We ran PBEsol on HSE06 geometries on a hafnium vacancy (V_Hf) in monoclinic HfO2 (space group P21/c) (charge -1, spin 1/2, about C1 symmetry, nucleus: Hf with 7 O at 2.05 to 2.24 Å, 5.77 Å from the atom with the most spin) (remark: the state is in doubt) and found that its net spin on the atom (in its Voronoi cell) is 0.001 electrons.

We ran r2SCAN on a Zn atom (bonded to 3 O; to 4 O without the defect; 1.74 Å from the defect) at an O vacancy (charge 0; the missing O was bonded to 2 In and 1 Zn; nearest metals Zn at 1.7 Å, In at 1.8 Å, In at 2.3 Å, Ga at 3.2 Å and Ga at 3.2 Å) in a-InGaZnO4 (cooling rate 270 K/ps) (remark: such values missed their lab check; a learned potential made the glass) and found that its quadrupole coupling C_Q of ⁶⁷Zn is 11.9 MHz and its field-gradient asymmetry η is 0.25.

We ran transition-state theory on rev-vdW-DF2//r2SCAN+rVV10 on the reaction aniline → NHPh* + H* (by N-H scission, opening one of the surface's Si-O bonds) on SiO2(101) (α-cristobalite, 4.9 single SiOH/nm²) (supercell area 1.63 nm², p_gas = 10 Pa) (remark: this method missed its lab check on sticking probabilities; the product can fall back, so it assumes a further step that takes 1 s; with estimated vibrations) and found that its log10 of the net rate per site in s⁻¹, ignoring competing reactions (150 °C) is -23.5, its log10 of the net rate per site in s⁻¹, ignoring competing reactions (250 °C) is -21.8, its log10 of the net rate per site in s⁻¹, ignoring competing reactions (350 °C) is -20.6 and its log10 of the net rate per site in s⁻¹, ignoring competing reactions (450 °C) is -19.8.

When Ru_2 adsorbed on Si(100)-(2×1) with every dimer terminated as OH–Si–Si–H and all OH ends on the same side of the row (putative ground state, reactive adsorption included) is calculated with PBEsol (remark: the same calculation in r2SCAN+rVV10 missed its lab check; an atom lies within the surface; it reacts with the surface, and a lower structure may well be missing), the binding energy per atom against isolated adatoms (positive if bound) is 0.04 eV, the energy per atom relative to the bulk metal is 1.29 eV and the binding energy per atom against free atoms (positive if bound) is 6.48 eV.

When a Cl atom (bonded to 3 Ru of the surface) of reacted MoOCl4 (split into Cl3MoO (on O and Ru) and Cl (on Ru)) on 0.25 ML O(hcp)/Ru(0001)-(2×2) (adsorption density 0.99 nm⁻²) is calculated with RPBE ΔSCF on r2SCAN+rVV10 geometries (remark: not checked against measurements; other products may be lower), the core-level Cl 2p3/2 binding-energy shift (relative to Cl bonded to Mo in gaseous MoOCl4, after adding the adsorbate-free surface's work function) is -2.15 eV.